Relaxed structures from a DFT study of P on In's site near the interface of pseudomorphic In0.5Ga0.5As on InP(001)

They can include metastable forms and reference structures, such as a clean host or a free molecule. Learned potentials proposed many of the starting structures, and made any amorphous part.

A periodic cell (As56Ga24In71P41, charge +1, net moment 1 μB), relaxed in r2SCAN:
192
Lattice="11.8138 0 0 0 11.8138 0 0 0 35.5036" pbc="T T T"
As 4.389 1.589 0.748
As 1.548 4.356 0.747
As 10.3 7.497 0.746
As 7.456 10.266 0.745
As 10.292 1.59 0.752
As 7.453 4.352 0.754
As 4.386 7.495 0.754
As 1.548 10.258 0.752
In 0.009 0.013 2.185
In 5.917 0.014 2.186
Ga 2.963 2.967 2.223
Ga 8.869 2.966 2.229
In 0.01 5.921 2.186
In 5.916 5.92 2.189
Ga 2.962 8.873 2.229
Ga 8.874 8.877 2.22
As 1.612 1.469 3.671
As 7.518 1.468 3.676
As 4.312 4.461 3.674
As 10.222 4.462 3.674
As 1.611 7.375 3.676
As 7.521 7.378 3.67
As 4.314 10.369 3.674
As 10.221 10.369 3.674
In 0.006 2.961 5.124
In 5.911 2.961 5.125
In 0.004 8.868 5.125
In 5.913 8.868 5.123
Ga 2.959 0.009 5.157
Ga 8.866 0.008 5.158
Ga 2.958 5.914 5.159
Ga 8.866 5.917 5.156
As 4.323 1.486 6.61
As 10.231 1.486 6.61
As 1.593 4.432 6.609
As 7.5 4.433 6.608
As 4.324 7.393 6.609
As 10.23 7.393 6.61
As 1.593 10.34 6.609
As 7.5 10.339 6.609
In 0.001 0.001 8.087
In 5.908 0.001 8.086
Ga 2.955 2.956 8.076
Ga 8.861 2.956 8.075
In 0 5.908 8.086
In 5.907 5.908 8.086
Ga 2.954 8.863 8.075
Ga 8.861 8.863 8.075
As 1.597 1.482 9.546
As 7.504 1.481 9.547
As 4.312 4.425 9.546
As 10.218 4.425 9.546
As 1.596 7.389 9.547
As 7.503 7.388 9.545
As 4.312 10.332 9.546
As 10.218 10.332 9.546
In 5.903 2.948 11.026
In 11.811 2.949 11.025
Ga 2.95 5.903 11.013
Ga 8.856 5.903 11.012
In 5.903 8.855 11.024
In 11.808 8.855 11.027
Ga 2.95 11.811 11.013
Ga 8.857 11.808 11.014
As 4.314 1.457 12.485
As 10.223 1.457 12.482
As 1.584 4.438 12.484
As 7.491 4.438 12.482
As 4.315 7.364 12.482
As 10.219 7.363 12.485
As 1.584 10.346 12.482
As 7.491 10.341 12.484
Ga 2.945 2.944 13.933
Ga 8.853 2.943 13.926
Ga 8.847 8.845 13.934
Ga 2.945 8.851 13.927
In 5.898 5.896 13.986
In 11.804 5.896 13.987
In 5.899 11.801 13.986
In 11.808 11.805 13.988
As 1.593 1.497 15.425
As 7.501 1.496 15.414
As 4.296 4.39 15.42
As 10.203 4.386 15.418
As 1.592 7.405 15.415
As 7.493 7.397 15.43
As 4.295 10.293 15.418
As 10.203 10.293 15.415
In 5.896 2.936 16.924
In 11.799 2.941 16.933
Ga 2.937 5.895 16.857
Ga 8.845 5.88 16.865
In 5.881 8.84 16.936
In 11.801 8.846 16.924
Ga 2.944 11.797 16.862
Ga 8.848 11.797 16.853
As 4.358 1.362 18.345
As 10.26 1.356 18.343
As 1.528 4.519 18.346
As 10.261 7.263 18.335
As 1.526 10.42 18.344
As 7.431 10.422 18.334
As 7.439 4.49 18.357
As 4.33 7.27 18.358
In 2.94 2.937 19.91
In 8.835 2.894 19.936
In 5.882 5.877 19.949
In 2.898 8.832 19.938
In 8.836 8.834 19.892
In 11.79 5.886 19.962
In 5.891 11.787 19.961
In 11.811 11.807 19.963
P 1.463 1.491 21.416
P 4.418 4.384 21.412
P 10.333 4.367 21.398
P 7.353 7.384 21.377
P 4.399 10.303 21.398
P 10.327 10.292 21.384
P 7.371 1.418 21.455
P 1.392 7.395 21.455
In 8.83 5.866 22.836
In 5.892 2.916 22.91
In 11.798 2.932 22.928
In 2.919 5.888 22.869
In 5.867 8.829 22.879
In 2.934 11.797 22.888
In 8.909 11.754 22.927
In 11.758 8.905 22.968
P 7.37 4.409 24.343
P 4.394 7.356 24.345
P 4.449 1.418 24.376
P 10.351 1.438 24.393
P 1.433 4.459 24.375
P 10.16 7.426 24.425
P 7.443 10.169 24.431
P 1.452 10.365 24.393
P 8.098 8.098 25.056
In 2.944 2.942 25.825
In 8.846 2.933 25.816
In 5.883 5.883 25.821
In 2.932 8.846 25.817
In 11.789 5.952 25.899
In 5.954 11.787 25.901
In 11.742 11.743 25.962
P 7.475 7.475 27.122
P 10.178 10.18 27.154
P 1.474 1.477 27.299
P 7.422 1.467 27.335
P 4.42 4.421 27.301
P 10.338 4.409 27.291
P 1.463 7.425 27.334
P 4.408 10.338 27.293
In 8.944 5.976 28.73
In 5.976 8.944 28.727
In 11.756 8.994 28.714
In 8.992 11.76 28.716
In 2.959 0.029 28.788
In 0.027 2.962 28.787
In 5.928 2.965 28.77
In 2.962 5.931 28.771
P 4.447 1.506 30.25
P 10.348 1.501 30.244
P 1.501 4.448 30.25
P 7.417 4.494 30.183
P 4.494 7.422 30.183
P 10.372 7.444 30.236
P 1.494 10.348 30.243
P 7.439 10.372 30.235
In 0.021 0.025 31.7
In 5.935 0.018 31.693
In 2.97 2.973 31.743
In 8.877 3 31.701
In 0.015 5.939 31.694
In 5.931 5.935 31.682
In 2.996 8.88 31.7
In 8.87 8.873 31.735
P 1.488 1.475 33.203
P 7.401 1.494 33.176
P 4.46 4.481 33.184
P 10.356 4.481 33.188
P 1.507 7.388 33.176
P 7.391 7.377 33.199
P 4.458 10.378 33.187
P 10.358 10.379 33.191
In 0.008 2.975 34.642
In 5.923 2.974 34.639
In 0.024 8.879 34.632
In 5.919 8.879 34.647
In 2.971 0.013 34.696
In 8.875 0.027 34.685
In 2.971 5.928 34.692
In 8.874 5.924 34.7

A periodic cell (As56Ga24In71P41, charge -1, net moment 1 μB), relaxed in r2SCAN:
192
Lattice="11.8138 0 0 0 11.8138 0 0 0 35.5036" pbc="T T T"
As 4.365 1.573 0.762
As 10.273 1.571 0.76
As 1.526 4.337 0.758
As 7.433 4.34 0.763
As 4.367 7.479 0.76
As 10.271 7.481 0.766
As 1.524 10.245 0.763
As 7.429 10.246 0.757
In 5.9 0.003 2.196
In 11.806 0.002 2.197
Ga 2.946 2.956 2.233
Ga 8.854 2.955 2.233
In 5.901 5.911 2.197
In 11.809 5.908 2.195
Ga 2.947 8.862 2.233
Ga 8.851 8.865 2.233
As 1.597 1.46 3.683
As 7.504 1.46 3.683
As 4.3 4.45 3.683
As 10.207 4.449 3.683
As 1.597 7.366 3.683
As 7.503 7.368 3.684
As 4.3 10.356 3.683
As 10.204 10.357 3.684
In 5.903 2.955 5.133
In 11.81 2.955 5.134
In 5.902 8.863 5.135
In 11.809 8.861 5.133
Ga 2.949 0.001 5.161
Ga 8.856 0.002 5.162
Ga 2.95 5.908 5.162
Ga 8.857 5.908 5.161
As 4.316 1.477 6.615
As 10.223 1.478 6.616
As 1.586 4.429 6.616
As 7.493 4.429 6.615
As 4.316 7.384 6.616
As 10.223 7.384 6.615
As 1.585 10.336 6.615
As 7.492 10.336 6.616
In 5.905 0.001 8.093
In 11.813 0 8.093
Ga 2.952 2.953 8.075
Ga 8.859 2.954 8.075
In 5.906 5.907 8.093
In 11.813 5.907 8.093
Ga 2.952 8.86 8.075
Ga 8.859 8.86 8.075
As 1.597 1.484 9.549
As 7.503 1.484 9.549
As 4.311 4.42 9.548
As 10.218 4.42 9.549
As 1.597 7.391 9.549
As 7.504 7.391 9.549
As 4.311 10.327 9.549
As 10.218 10.327 9.548
Ga 8.862 -0.001 11.008
In 0.002 2.952 11.029
In 5.908 2.953 11.029
Ga 2.956 5.906 11.008
Ga 8.863 5.906 11.009
In 0.001 8.859 11.029
In 5.908 8.86 11.029
Ga 2.955 11.812 11.009
As 4.321 1.457 12.482
As 10.228 1.456 12.482
As 1.592 4.445 12.481
As 7.499 4.445 12.482
As 4.322 7.364 12.482
As 10.229 7.363 12.483
As 1.591 10.352 12.482
As 7.499 10.353 12.481
Ga 2.957 2.951 13.922
Ga 8.865 2.951 13.922
Ga 2.957 8.857 13.922
Ga 8.865 8.859 13.922
In 0.006 5.904 13.989
In 5.913 5.905 13.988
In 0.003 11.81 13.989
In 5.911 11.812 13.988
As 1.607 1.507 15.413
As 7.514 1.508 15.414
As 4.312 4.391 15.413
As 10.219 4.39 15.414
As 1.609 7.414 15.415
As 7.515 7.417 15.414
As 4.311 10.298 15.413
As 10.217 10.297 15.416
Ga 2.965 5.904 16.85
Ga 8.871 5.906 16.848
Ga 2.959 11.809 16.847
Ga 8.866 11.81 16.849
In 0.004 2.945 16.929
In 5.914 2.95 16.927
In 0.007 8.853 16.93
In 5.912 8.856 16.929
As 4.371 1.369 18.335
As 10.276 1.365 18.339
As 1.552 4.526 18.331
As 7.46 4.531 18.331
As 4.373 7.277 18.341
As 10.28 7.274 18.341
As 1.555 10.432 18.335
As 7.455 10.436 18.337
In 2.961 2.949 19.901
In 8.868 2.954 19.904
In 2.962 8.856 19.913
In 8.866 8.858 19.907
In 0.017 5.896 19.957
In 5.929 5.909 19.957
In 0.004 11.794 19.953
In 5.912 11.81 19.957
P 1.478 1.487 21.389
P 7.383 1.497 21.397
P 4.452 4.402 21.389
P 10.354 4.399 21.394
P 1.477 7.403 21.401
P 7.413 7.383 21.404
P 4.455 10.305 21.41
P 10.374 10.281 21.399
In 8.874 11.782 22.839
In 0.012 2.946 22.893
In 5.916 2.956 22.908
In 2.966 5.902 22.855
In 8.977 5.968 22.918
In 5.96 8.853 22.904
In 2.951 11.8 22.866
In 11.744 8.744 22.96
P 4.407 1.483 24.347
P 10.32 1.465 24.336
P 1.479 4.446 24.341
P 7.421 4.453 24.321
P 4.437 7.388 24.344
P 1.463 10.309 24.319
P 7.418 10.346 24.376
P 10.176 7.52 24.497
In 11.742 5.972 25.705
In 5.908 0.001 25.807
In 2.936 2.965 25.82
In 8.853 2.96 25.824
In 5.973 5.95 25.798
In 2.945 8.865 25.824
In 11.762 11.747 25.787
P 8.223 9.49 26.471
P 1.435 1.445 27.273
P 7.373 1.484 27.296
P 10.368 4.435 27.263
P 4.453 4.464 27.276
P 1.461 7.353 27.26
P 7.456 7.463 27.306
P 4.427 10.341 27.293
P 10.229 10.268 27.289
In 8.899 5.897 28.742
In 11.795 8.812 28.728
In 8.843 0.003 28.779
In 11.805 2.949 28.752
In 5.902 2.969 28.757
In 2.948 5.913 28.752
In 5.906 8.867 28.773
In 2.932 11.807 28.753
P 4.41 1.488 30.231
P 1.479 4.42 30.234
P 7.385 4.446 30.233
P 1.439 10.323 30.219
P 10.318 1.506 30.255
P 4.398 7.401 30.252
P 10.325 7.387 30.259
P 7.373 10.339 30.269
In 5.888 0.011 31.703
In 11.797 0.007 31.688
In 2.946 2.954 31.731
In 8.846 2.973 31.738
In 0 5.901 31.697
In 5.891 5.918 31.688
In 2.92 8.868 31.728
In 8.847 8.867 31.742
P 1.461 1.453 33.197
P 7.365 1.464 33.203
P 4.429 4.456 33.197
P 10.335 4.461 33.208
P 1.457 7.362 33.207
P 7.365 7.361 33.203
P 4.412 10.364 33.198
P 10.336 10.365 33.203
In 11.805 2.953 34.648
In 5.892 8.866 34.644
In 2.941 0.004 34.705
In 8.849 0.005 34.7
In 5.897 2.96 34.653
In 2.947 5.909 34.7
In 8.851 5.914 34.707
In 11.802 8.863 34.654

A periodic cell (As56Ga24In71P41, charge -1, net moment 1 μB), relaxed in r2SCAN:
192
Lattice="11.8138 0 0 0 11.8138 0 0 0 35.5036" pbc="T T T"
As 4.379 1.569 0.758
As 10.286 1.566 0.764
As 1.54 4.333 0.762
As 7.446 4.335 0.76
As 4.38 7.475 0.763
As 10.29 7.474 0.757
As 1.538 10.241 0.76
As 7.447 10.239 0.766
Ga 2.959 2.951 2.233
Ga 8.864 2.951 2.233
In 0.005 5.904 2.196
In 5.913 5.904 2.197
Ga 2.958 8.858 2.233
Ga 8.869 8.856 2.233
In 0.004 11.809 2.197
In 5.91 11.812 2.196
As 1.605 1.457 3.682
As 7.511 1.458 3.683
As 4.308 4.447 3.683
As 10.214 4.447 3.683
As 1.605 7.364 3.683
As 7.514 7.364 3.683
As 4.307 10.354 3.683
As 10.215 10.352 3.685
In 0.002 2.951 5.133
In 5.908 2.951 5.134
In 0.002 8.857 5.135
In 5.91 8.858 5.132
Ga 2.955 5.906 5.161
Ga 8.863 5.905 5.162
Ga 2.955 11.812 5.162
Ga 8.862 11.812 5.161
As 4.318 1.477 6.616
As 10.225 1.477 6.615
As 1.588 4.429 6.614
As 7.495 4.429 6.616
As 4.319 7.385 6.615
As 10.225 7.384 6.617
As 1.588 10.336 6.616
As 7.495 10.336 6.615
In 5.905 -0.001 8.093
In 11.812 -0.001 8.093
Ga 2.951 2.953 8.075
Ga 8.859 2.953 8.075
In 5.905 5.906 8.093
In 11.813 5.905 8.093
Ga 2.952 8.86 8.075
Ga 8.858 8.86 8.075
As 1.592 1.486 9.548
As 7.499 1.486 9.548
As 4.307 4.423 9.549
As 10.214 4.422 9.549
As 1.593 7.393 9.548
As 7.499 7.393 9.548
As 4.307 10.329 9.549
As 10.213 10.329 9.549
Ga 2.948 0.001 11.008
Ga 8.855 0.001 11.009
In 5.902 2.954 11.029
In 11.809 2.953 11.03
Ga 2.949 5.908 11.009
Ga 8.855 5.907 11.008
In 5.902 8.861 11.029
In 11.809 8.86 11.029
As 4.311 1.462 12.481
As 10.218 1.461 12.482
As 1.582 4.45 12.482
As 7.489 4.45 12.482
As 4.312 7.369 12.482
As 10.218 7.368 12.481
As 1.581 10.357 12.482
As 7.488 10.357 12.483
Ga 2.945 2.955 13.922
Ga 8.852 2.955 13.922
Ga 2.945 8.863 13.922
Ga 8.852 8.861 13.922
In 5.897 0.002 13.989
In 11.804 0 13.989
In 5.9 5.91 13.989
In 11.805 5.908 13.987
As 1.59 1.515 15.413
As 7.497 1.516 15.414
As 4.295 4.399 15.413
As 10.202 4.398 15.414
As 1.591 7.422 15.413
As 7.498 7.423 15.416
As 4.293 10.306 15.415
As 10.201 10.303 15.414
Ga 2.938 0.003 16.85
Ga 8.845 -0.001 16.847
Ga 2.943 5.911 16.846
Ga 8.85 5.91 16.85
In 5.899 2.961 16.929
In 11.802 2.955 16.928
In 5.895 8.866 16.93
In 11.805 8.864 16.929
As 4.35 1.38 18.331
As 10.257 1.374 18.331
As 1.532 4.538 18.335
As 7.44 4.54 18.339
As 4.345 7.288 18.335
As 10.261 7.284 18.337
As 1.529 10.443 18.342
As 7.436 10.445 18.341
In 2.941 2.957 19.901
In 8.848 2.95 19.902
In 2.938 8.863 19.915
In 8.85 8.861 19.907
In 5.885 0.009 19.957
In 5.897 5.925 19.953
In 11.804 5.91 19.957
In 11.786 11.81 19.958
P 1.45 1.502 21.389
P 7.362 1.505 21.394
P 4.423 4.419 21.389
P 10.334 4.405 21.395
P 1.444 7.415 21.413
P 7.341 7.437 21.398
P 4.424 10.316 21.401
P 10.303 10.335 21.406
In 8.842 5.933 22.833
In 2.935 0.003 22.855
In 11.8 2.949 22.908
In 5.889 2.958 22.892
In 2.95 5.919 22.866
In 11.751 8.864 22.91
In 8.739 11.751 22.918
In 5.972 8.976 22.959
P 4.422 1.46 24.341
P 10.296 1.452 24.322
P 1.494 4.424 24.348
P 7.397 4.438 24.334
P 4.439 7.411 24.318
P 1.464 10.33 24.345
P 10.287 7.368 24.378
P 7.54 10.199 24.497
In 5.975 11.748 25.705
In 2.967 2.944 25.818
In 8.864 2.946 25.824
In 11.805 5.906 25.808
In 5.957 5.972 25.781
In 2.959 8.854 25.825
In 11.743 11.769 25.8
P 9.5 8.229 26.476
P 1.453 1.442 27.275
P 7.349 1.471 27.263
P 10.345 4.419 27.298
P 4.47 4.463 27.271
P 1.476 7.38 27.293
P 7.496 7.448 27.284
P 10.26 10.261 27.311
P 4.444 10.366 27.259
In 8.822 0.015 28.745
In 5.931 8.91 28.723
In 0.005 2.937 28.758
In 5.912 2.958 28.751
In 2.973 5.914 28.752
In 8.877 5.9 28.781
In 11.811 8.855 28.774
In 2.957 11.807 28.752
P 4.426 1.486 30.233
P 10.336 1.463 30.237
P 1.496 4.419 30.231
P 4.469 7.399 30.214
P 7.4 4.4 30.256
P 10.346 7.381 30.27
P 1.507 10.32 30.252
P 7.396 10.334 30.258
In 5.906 0.005 31.696
In 8.874 2.936 31.74
In 2.96 2.952 31.732
In 0.019 5.896 31.703
In 5.921 5.901 31.687
In 2.988 8.853 31.726
In 8.872 8.854 31.742
In 0.014 11.802 31.69
P 7.384 1.445 33.208
P 1.476 1.451 33.198
P 10.354 4.443 33.204
P 4.444 4.454 33.197
P 1.495 7.357 33.196
P 7.382 7.355 33.203
P 4.449 10.358 33.207
P 10.354 10.358 33.204
In 5.914 2.953 34.648
In 0.014 8.853 34.643
In 0.008 2.946 34.654
In 2.964 5.902 34.705
In 8.87 5.902 34.7
In 5.917 8.857 34.654
In 2.958 11.811 34.701
In 8.868 11.806 34.707

A periodic cell (As56Ga24In71P41, charge -2), relaxed in r2SCAN:
192
Lattice="11.8138 0 0 0 11.8138 0 0 0 35.5036" pbc="T T T"
As 4.369 1.569 0.766
As 10.278 1.563 0.761
As 1.532 4.331 0.765
As 7.437 4.335 0.765
As 4.373 7.474 0.76
As 10.274 7.476 0.771
As 1.528 10.239 0.765
As 7.436 10.237 0.765
In 5.906 -0.001 2.195
Ga 2.954 2.954 2.236
Ga 8.86 2.951 2.231
In 0 5.905 2.195
In 5.908 5.908 2.197
Ga 2.953 8.858 2.231
Ga 8.86 8.862 2.236
In 11.812 11.812 2.198
As 1.6 1.459 3.684
As 7.508 1.458 3.684
As 4.305 4.449 3.685
As 10.211 4.446 3.683
As 1.601 7.364 3.684
As 7.508 7.367 3.686
As 4.303 10.354 3.682
As 10.21 10.356 3.688
In -0.001 2.954 5.133
In 5.907 2.954 5.132
In 0 8.86 5.133
In 5.906 8.862 5.134
Ga 2.953 0 5.159
Ga 8.86 0.002 5.162
Ga 2.954 5.908 5.161
Ga 8.861 5.907 5.159
As 4.317 1.478 6.614
As 10.224 1.479 6.616
As 1.587 4.431 6.615
As 7.494 4.431 6.614
As 4.317 7.386 6.616
As 10.224 7.385 6.614
As 1.587 10.338 6.614
As 7.492 10.339 6.616
In 0.001 0.003 8.092
In 5.907 0.005 8.092
Ga 2.954 2.957 8.072
Ga 8.862 2.959 8.072
In 0.001 5.91 8.092
In 5.908 5.911 8.092
Ga 2.954 8.865 8.072
Ga 8.861 8.864 8.072
As 1.596 1.49 9.546
As 7.502 1.492 9.545
As 4.311 4.425 9.546
As 10.217 4.426 9.547
As 1.596 7.398 9.545
As 7.503 7.397 9.546
As 4.309 10.333 9.546
As 10.217 10.332 9.546
Ga 2.954 0.006 11.007
Ga 8.862 0.009 11.003
In 0.001 2.959 11.027
In 5.909 2.961 11.028
Ga 2.956 5.915 11.004
Ga 8.863 5.914 11.007
In 0.002 8.867 11.027
In 5.907 8.867 11.026
As 4.319 1.466 12.478
As 10.225 1.465 12.479
As 1.59 4.457 12.474
As 7.497 4.456 12.48
As 4.319 7.372 12.479
As 10.226 7.373 12.479
As 1.588 10.361 12.48
As 7.494 10.366 12.473
Ga 2.954 2.963 13.914
Ga 8.862 2.962 13.921
Ga 2.954 8.867 13.92
Ga 8.859 8.873 13.91
In 5.908 0.007 13.986
In 11.812 0.005 13.988
In 0.003 5.912 13.986
In 5.91 5.916 13.988
As 1.6 1.523 15.403
As 7.508 1.519 15.409
As 4.305 4.401 15.405
As 10.215 4.401 15.41
As 1.604 7.424 15.41
As 7.509 7.436 15.404
As 4.306 10.309 15.409
As 10.205 10.306 15.406
Ga 2.952 0.011 16.838
Ga 8.86 0.008 16.848
Ga 2.96 5.914 16.847
Ga 8.867 5.928 16.838
In 0.001 2.958 16.928
In 5.908 2.963 16.923
In 5.907 8.87 16.931
In 11.807 8.863 16.92
As 4.361 1.383 18.326
As 10.269 1.38 18.334
As 1.547 4.539 18.33
As 7.45 4.557 18.31
As 4.364 7.288 18.336
As 10.278 7.283 18.341
As 7.449 10.449 18.339
As 1.534 10.45 18.312
In 2.954 2.96 19.905
In 8.862 2.989 19.882
In 2.929 8.866 19.89
In 8.861 8.867 19.91
In 5.898 0.012 19.955
In 0.012 5.905 19.968
In 5.922 5.919 19.955
In 11.809 11.806 19.952
P 1.467 1.498 21.388
P 7.368 1.545 21.357
P 4.442 4.417 21.389
P 10.346 4.409 21.398
P 1.466 7.417 21.406
P 7.401 7.394 21.397
P 4.41 10.32 21.372
P 10.364 10.298 21.395
In 8.827 11.809 22.799
In -0.001 2.948 22.904
In 5.905 2.964 22.909
In 2.963 5.917 22.865
In 8.97 5.986 22.921
In 5.934 8.897 22.862
In 2.943 11.812 22.868
In 11.724 8.756 22.968
P 10.313 1.442 24.33
P 1.474 4.452 24.343
P 7.425 4.453 24.322
P 4.46 7.396 24.337
P 1.462 10.307 24.323
P 7.406 10.356 24.285
P 4.412 1.479 24.351
P 10.154 7.538 24.522
In 11.738 5.98 25.709
In 2.94 2.963 25.814
In 8.862 2.95 25.818
In 6.01 5.974 25.811
In 2.957 8.859 25.818
In 11.737 11.71 25.807
In 5.95 11.778 25.768
P 8.348 9.359 26.424
P 1.437 1.429 27.267
P 7.383 1.463 27.284
P 10.379 4.421 27.267
P 4.473 4.463 27.268
P 1.478 7.345 27.264
P 4.45 10.336 27.28
P 7.486 7.444 27.371
P 10.249 10.233 27.359
In 5.917 2.955 28.744
In 2.97 5.904 28.75
In 2.948 11.796 28.741
In 0.004 2.932 28.752
In 8.911 5.861 28.767
In 0.026 8.808 28.756
In 5.93 8.872 28.765
In 8.849 11.8 28.773
P 4.421 1.48 30.227
P 1.491 4.412 30.232
P 1.476 10.32 30.243
P 10.323 1.498 30.262
P 7.391 4.416 30.252
P 4.411 7.401 30.253
P 10.346 7.371 30.266
P 7.383 10.336 30.278
In 5.896 0.006 31.705
In 11.809 0.002 31.684
In 2.956 2.946 31.726
In 0.014 5.889 31.703
In 5.898 5.91 31.681
In 2.944 8.857 31.742
In 8.861 8.854 31.735
In 8.86 2.958 31.751
P 1.472 1.447 33.201
P 7.373 1.453 33.215
P 4.437 4.448 33.199
P 10.346 4.453 33.22
P 1.467 7.355 33.217
P 7.375 7.351 33.202
P 4.428 10.359 33.212
P 10.347 10.357 33.203
In 5.907 8.857 34.645
In 0.002 2.945 34.651
In 5.903 2.953 34.654
In 2.955 5.899 34.702
In 8.859 5.908 34.706
In 11.807 8.855 34.655
In 2.949 11.812 34.706
In 8.857 11.805 34.7

A periodic cell (As56Ga24In71P41, charge +2), relaxed in HSE06:
192
Lattice="11.8138 0 0 0 11.8138 0 0 0 35.5036" pbc="T T T"
As 4.38 1.566 0.723
As 10.285 1.57 0.738
As 1.532 4.348 0.722
As 7.44 4.344 0.738
As 4.377 7.476 0.738
As 10.292 7.468 0.724
As 1.535 10.252 0.737
As 7.434 10.259 0.724
In 0.002 0.002 2.19
In 5.907 0.006 2.187
Ga 2.956 2.957 2.209
Ga 8.863 2.957 2.223
In 0.005 5.908 2.187
In 5.911 5.911 2.19
Ga 2.956 8.864 2.223
Ga 8.863 8.864 2.205
As 1.602 1.467 3.661
As 7.505 1.464 3.666
As 4.31 4.447 3.662
As 10.22 4.449 3.666
As 1.599 7.371 3.666
As 7.51 7.375 3.661
As 4.313 10.357 3.666
As 10.216 10.353 3.661
Ga 8.862 0.002 5.15
In 0.004 2.956 5.127
In 5.908 2.958 5.127
Ga 8.864 5.912 5.15
In 0.001 8.864 5.126
In 5.911 8.864 5.126
Ga 2.956 0.005 5.15
Ga 2.956 5.909 5.15
As 4.325 1.481 6.607
As 10.232 1.48 6.605
As 1.587 4.433 6.607
As 7.494 4.434 6.605
As 4.326 7.387 6.606
As 10.232 7.388 6.607
As 1.587 10.341 6.605
As 7.494 10.34 6.607
In 0.003 0.004 8.086
In 5.91 0.004 8.086
Ga 2.956 2.957 8.07
Ga 8.863 2.957 8.07
In 0.003 5.911 8.086
In 5.91 5.911 8.086
Ga 2.956 8.864 8.07
Ga 8.863 8.864 8.07
As 1.595 1.488 9.549
As 4.318 4.427 9.549
As 7.502 7.395 9.549
As 10.225 10.334 9.549
As 7.502 1.487 9.55
As 10.225 4.428 9.55
As 1.594 7.394 9.55
As 4.319 10.334 9.55
Ga 2.957 0.005 11.008
Ga 8.864 0.003 11.009
In 0.005 2.958 11.024
In 5.908 2.957 11.024
Ga 2.956 5.91 11.008
Ga 8.862 5.912 11.009
In 0.001 8.865 11.025
In 5.912 8.864 11.025
As 4.324 1.468 12.496
As 10.234 1.467 12.49
As 1.589 4.447 12.495
As 7.493 4.449 12.491
As 4.326 7.373 12.491
As 10.229 7.376 12.496
As 1.587 10.356 12.491
As 7.498 10.352 12.496
Ga 2.957 2.958 13.935
Ga 8.864 2.958 13.921
Ga 2.957 8.865 13.922
Ga 8.864 8.865 13.94
In 0.006 0.007 13.983
In 5.911 0.003 13.983
In 0.002 5.912 13.983
In 5.907 5.909 13.984
As 1.601 1.508 15.444
As 7.509 1.512 15.429
As 4.313 4.407 15.444
As 10.218 4.403 15.429
As 1.603 7.418 15.43
As 7.501 7.41 15.443
As 4.311 10.311 15.43
As 10.227 10.319 15.442
Ga 2.963 0 16.864
Ga 8.867 0.017 16.86
In -0.001 2.963 16.926
In 5.915 2.954 16.926
Ga 2.951 5.916 16.864
Ga 8.86 5.899 16.86
In 0.018 8.871 16.927
In 5.896 8.859 16.927
As 10.283 7.29 18.345
As 7.445 10.44 18.346
As 4.378 1.382 18.369
As 10.272 1.406 18.382
As 1.536 4.534 18.369
As 7.456 4.51 18.382
As 4.349 7.301 18.385
As 1.565 10.429 18.385
In 0.02 0.022 19.941
In 2.957 2.958 19.899
In 5.894 5.894 19.941
In 8.864 8.864 19.866
In 8.864 2.958 19.965
In 11.807 5.92 19.952
In 2.957 8.865 19.969
In 5.92 11.809 19.952
P 1.481 1.511 21.424
P 4.433 4.405 21.424
P 7.382 7.413 21.383
P 10.345 10.316 21.383
P 7.386 1.45 21.469
P 10.341 4.466 21.47
P 1.423 7.41 21.47
P 4.491 10.319 21.47
In 2.974 0.018 22.86
In 5.9 2.941 22.898
In 0.014 2.976 22.898
In 2.94 5.898 22.86
In 8.798 5.946 22.881
In 5.944 8.803 22.921
In 11.785 8.928 22.92
In 8.93 11.786 22.879
P 4.462 1.441 24.377
P 10.336 1.487 24.354
P 7.392 4.429 24.354
P 1.452 4.475 24.377
P 4.414 7.38 24.354
P 1.5 10.35 24.354
P 10.163 7.557 24.524
P 7.566 10.174 24.524
In 2.956 2.958 25.821
In 8.863 2.958 25.822
In 5.933 5.935 25.767
In 2.956 8.864 25.822
P 8.863 8.864 25.824
In 11.794 11.795 25.767
In 11.792 5.938 25.886
In 5.935 11.791 25.886
P 7.561 7.564 27.122
P 10.166 10.165 27.122
P 1.447 1.449 27.274
P 7.388 1.494 27.292
P 10.339 4.421 27.292
P 4.466 4.466 27.274
P 1.493 7.39 27.293
P 4.42 10.338 27.293
In 11.784 8.8 28.749
In 5.941 8.927 28.75
In 2.941 0.013 28.773
In 0.012 2.943 28.772
In 5.9 2.971 28.772
In 2.971 5.901 28.773
In 8.927 5.942 28.751
In 8.799 11.786 28.751
P 10.33 1.439 30.177
P 4.422 1.493 30.223
P 1.49 4.421 30.223
P 7.396 4.475 30.177
P 4.477 7.398 30.178
P 1.435 10.329 30.177
P 10.331 7.398 30.262
P 7.395 10.33 30.262
In 5.894 0.019 31.711
In 2.956 2.957 31.743
In 8.863 2.957 31.681
In 0.018 5.895 31.711
In 5.918 5.918 31.697
In 2.956 8.864 31.68
In 11.808 11.809 31.697
In 8.863 8.864 31.778
P 1.468 1.453 33.168
P 7.387 1.478 33.156
P 10.339 4.436 33.156
P 4.444 4.46 33.168
P 1.493 7.372 33.156
P 7.376 7.361 33.191
P 4.419 10.355 33.156
P 10.35 10.366 33.191
In 5.913 2.963 34.64
In 11.812 2.951 34.64
In 0.017 8.86 34.642
In 5.895 8.868 34.642
In 2.95 -0.001 34.688
In 8.859 0.018 34.69
In 2.963 5.915 34.688
In 8.867 5.896 34.691
